Calculated properties

Compound & Case & Theory & Remark & Thermodynamic charge-state transition energy (+1/-1) measured from the valence band top of amorphous La$_2$O$_3$ [eV] \\
\hline
an O vacancy with added H near the interface of amorphous La2O3 on amorphous SiO2 & 0.5 Å into the amorphous La2O3 from interface 1 & TASK & one site in one model; includes a wider rearrangement of the stack; the same calculation in HSE06 missed its lab check & 3.52 \\